Calculated properties

the reaction SiH3Cl* → SiH3* + Cl* on Ni-terminated δ-Ni2Si(100) (axes b < a < c) precovered with 5.7 Cl per nm² (slab cell with a surface area of 1.05 nm²) was studied in optB88-vdW//rev-vdW-DF2 (remark: the same calculation in rev-vdW-DF2 missed its lab check on clean surfaces' barriers; the layer rearranges into a higher form than its reference, and a lower one may exist; the barrier may be too high, as the path starts above the reactants' lowest state), where its Ea from the adsorbed reactant equals 0.34 eV.
Within HSE06 (relaxed in HSE06), chlorine substituting for oxygen in amorphous InGaZnO4 generated with a cooling rate of 3 K/ps (oxygen position formerly bound to one zinc (1.99 Å) and two indium atoms (2.03, 2.05 Å)) (remark: a learned potential made the glass; not checked against measurements; one site in one model; may include the glass's own relaxation) is found to have a Fermi level, counted upwards from the conduction band minimum, at which the ion takes two electrons and parts into a neutral O vacancy and a distant ion (charge +1) of 0.23 eV.
Pr-doped tetragonal (P42/nmc) ZrO2 with Pr on 12.5% of cation sites and compensating vacancies on 3.12% of O sites (fully relaxed, single Zr28Pr4O62 SQS) was studied in r2SCAN+rVV10, where its V/N_cation equals 34.48 Å^3.
Within r2SCAN, gold substituting for titanium in Ti2AlC in P6_3/mmc, #194 is found to have a q_Bader(Au) of -1.36 e, a local magnetic moment on Au of 0 μ_B, a relaxation volume ΔV_rel of 0.4 Å^3, a d_min(Au-C) of 2.46 angstrom, a d_min(Au-Al) of 2.64 angstrom and a d_min(Au-Ti) of 3.08 angstrom.
Within transition-state theory on RPBE//r2SCAN+rVV10, the reaction O-SnMe3* + H2O → O-SnMe2(OH)* + CH4 (co-reactant's ligand exchange; following O-H* + SnMe4 → O-SnMe3* + CH4; the grafted Sn is bonded to one O of the surface) on hydroxylated rutile SnO2(110) with 4.7 on-top OH and 4.7 bridging OH per square nanometre (in-plane supercell area 1.29 nm²) (remark: r2SCAN+rVV10 missed its lab check on barriers; other bonds change too; sensitive to the slab's thickness) is found to have a log10 of the rate constant in s⁻¹ from the adsorbed state at 300 °C of -0.8.
Within r2SCAN on rescaled PBEsol geometries, an unsupported nanowire of diameter 0.87 nm with its axis along [110], made of nickel (Ni) in Fm-3m, #225 (14 atoms/cell) is found to have a DOS at EF of 0.963 states/(eV atom).
Within LDA, perovskite SrHfO3 with 2 substitutional Nd_Sr and 1 V_Sr in 8 formula units (most stable of the arrangements considered, mechanically free, symmetry Pm, pseudocubic a, b, c from shortest to longest) (remark: not checked against measurements; includes local shifts around the defects) is found to have an avg. Hf polar shift ∥ a of 0.026 angstrom, a mean Hf polar displacement ⟨ub⟩ of 0.000 angstrom, a mean Hf polar displacement along the c axis of 0.028 angstrom and a P_ionic from formal oxidation states of 9.6 μC/cm².
Within HSE06 ΔSCF on r2SCAN+rVV10 geometries, a Cl atom (bonded to W, and to Hf of the surface; one of 3 alike) of intact adsorbed WCl6 on hydroxylated monoclinic HfO2(-111) surface (2.3 terminal OH/nm², 2.3 bridging OH/nm²) (adsorbed at an areal density of 0.76/nm²) (remark: not checked against measurements; at best metastable, as a reacted form is lower; a bond of the surface opens) is found to have a ΔBE(Cl 2p3/2) vs. Cl bonded to W in WCl6(g) of -1.73 eV.
Randomly distributed substitutional Co on Si sites in cobalt disilicide (CoSi2) in Fm-3m, #225 (18% of Si sites or 12.1 defects per 100 total sites, initial magnetic moments parallel) was studied in PBEsol, where its mean absolute local magnetic moment equals 0.18 μ_B and its maximum magnitude of the on-site magnetic moment equals 1.44 μ_B.
Within LAK on r2SCAN geometries, an In atom (bonded to 6 O at 2.10 to 2.39 Å) in amorphous indium-gallium oxide (1:2 In:Ga) (defect-free, melt-quenched sample 7) (remark: such values missed their lab check, which had only other elements; a learned potential made the glass) is found to have a quadrupole coupling constant C_Q of ¹¹⁵In of 147 MHz.
Within binary-encounter-Bethe (BEB) theory on Hartree-Fock orbitals with an ωB97M-V threshold, gaseous ScCl3(py) (name: trichloro(pyridine)scandium) (remark: not checked against measurements) is found to have a Maxwellian electron-impact ionization rate coefficient at Te = 2 eV of 4.2e-16 m³/s, a Maxwellian electron-impact ionization rate coefficient at Te = 3 eV of 4.1e-15 m³/s, a Maxwellian electron-impact ionization rate coefficient at Te = 5 eV of 2.9e-14 m³/s and a Maxwellian electron-impact ionization rate coefficient at Te = 10 eV of 1.6e-13 m³/s.
A free-standing (100) slab, 1.22 nm thick, of PtAl in P2_13, #198 (10 atomic layers thick, Al/Pt termination on both sides, each cut 0.92 Å above the adjacent Al/Pt layer, ordered Cl adsorption on the top side at a coverage of 4.2 atoms/nm²) was studied in RPBE on rescaled r2SCAN geometries, where its density of states at the Fermi energy per conductor atom equals 0.238 states/(eV atom).
Within r2SCAN+rVV10//rev-vdW-DF2, the reaction 1/2 [Cu(iPr-amd)]2(g) + 7/6 AlI3(g) → Cu(s) + 7/6 AlI(g) + CH3CH(CH3)NCHCH3(g) + 2/3 CH2CCH2(g) + HCN(g) + 7/3 HI(g) (iPr-amd: N,N'-diisopropylacetamidinate) (remark: this method missed its lab check, putting depositions too far uphill) is found to have a ΔEel for the reaction of 8.06 eV, a reaction Gibbs energy at 200 °C with all gaseous species at partial pressures of 1 bar of 4.07 eV, a reaction Gibbs energy at 300 °C with all gaseous species at partial pressures of 1 bar of 3.35 eV and a reaction Gibbs energy at 400 °C with all gaseous species at partial pressures of 1 bar of 2.64 eV.
The band of the bend of OH bonded to Si (mixed with the Si-O stretch of OH bonded to Si; the higher in wavenumber of 2 such; one mode per cell) at the reacting site after the step La-O-H* + HfCl4 → La-O-HfCl3* + HCl (earlier: LaCp3 binds at O-H and loses Cp as CpH, then H2O replaces the grafted group's Cp with OH, releasing CpH (twice)) on α-cristobalite SiO2(101) with 4.9 single silanols per nm² (1.6 nm² cell) was studied in rev-vdW-DF2 (remark: such values missed their lab check in r2SCAN+rVV10; the product may have lower forms), where its ω_harm equals 953 cm^-1.
Within HISS, Rh on Ti's site in tetragonal SrTiO3 in I4/mcm (net spin 1 μB at charge 0 and 0 μB at charge -1) (remark: depends on the cell's size; may include a distortion of the host itself; such barriers missed their lab check, and real ones can be far lower) is found to have a classical activation energy for electron capture at charge 0, from the CC diagram of 0.65 eV, a Marcus barrier height for electron trapping at the defect with charge 0 of 0.64 eV and a Marcus barrier for valence-band hole capture by the -1 charge state of 0.11 eV.
the gas-phase ligand exchange Rh(MeCp)(chd) + AlCl3 → Rh(chd)Cl + Al(MeCp)Cl2 (chd: 1,3-cyclohexadiene) was studied in ωB97X-D3(BJ), where its molar entropy of the transition structure for elementary step 1 of 2 on the singlet PES relative to the separated reactants (298 K, 1 bar) equals -188.5 J/(mol K) and its ΔZPE‡ relative to separated reactants (singlet path, step 1 of 2) equals 1.0 kJ mol⁻¹.